revPBE run on Ga2AlAs3 (Imm2), (001) in-plane biaxial strain of +1% finished: hole mass (harmonic mean over directions) = 0.136 m_e
GFN1-xTB (tight binding) run on SiGe (Imm2), +1% biaxial strain in (010), no Poisson relaxation (remark: doubtful: the gap is so narrow that the bands may be inverted) finished: hole mass (harmonic mean over directions) = 0.179 m_e
PBE run on WMoSe4, two-dimensional crystal, +1% equibiaxial in-plane strain finished: hole mass (harmonic mean over directions) = 0.524 m_e, energy relative to the unstrained cell = 2.437 meV/atom, mean in-plane stress, positive in tension = 1.329 N/m
PBE run on ZrGeO4 (I-4m2) (remark: doubtful) finished: hole mass (harmonic mean over directions) = 6.454 m_e
GLLB-SC run on B6N5P (R3), (0001) in-plane biaxial strain of -1.2% finished: hole mass (harmonic mean over directions) = 0.752 m_e
r²SCAN+rVV10 run on MgZn7S6Se2 (P3m1), (0001) in-plane biaxial strain of -1.5% finished: hole mass (harmonic mean over directions) = 0.440 m_e
LDA (VWN) run on HfPtS4 (P2/m), (001) in-plane biaxial strain of +1.6% finished: hole mass (harmonic mean over directions) = 0.560 m_e
r2SCAN run on PbAs2S4 (Pnma) finished: hole mass (harmonic mean over directions) = 0.867 m_e
PBEsol run on TiSi2C3 (P3m1), -2.25% biaxial strain in (0001), no Poisson relaxation (remark: doubtful) finished: hole mass (harmonic mean over directions) = 0.768 m_e
vdW-DF-cx run on ScZnAlO4 (R3m), (0001) in-plane biaxial strain of -2% (remark: doubtful) finished: hole mass (harmonic mean over directions) = 1.971 m_e
PBEsol run on LiNbO3-type ZnSnO3, +2% strain along [11-20], no Poisson relaxation finished: hole mass (harmonic mean over directions) = 2.434 m_e, uniaxial stress, positive in tension = 6.000 GPa
PBEsol run on Ba2ScNbO6 (P4/mmm) (remark: doubtful) finished: hole mass (harmonic mean over directions) = 1.652 m_e
PBE run on HfZr2SiO8 (C222) (remark: doubtful) finished: hole mass (harmonic mean over directions) = 3.323 m_e
PBEsol run on ZrSSe, two-dimensional crystal finished: hole mass (harmonic mean over directions) = 0.192 m_e
LDA run on Ge5SiN8 (I-4), (001) in-plane biaxial strain of +1.2% (remark: doubtful) finished: hole mass (harmonic mean over directions) = 1.436 m_e
PBE+D3(BJ) run on AlB5N4P2 (Amm2) (remark: doubtful) finished: hole mass (harmonic mean over directions) = 0.549 m_e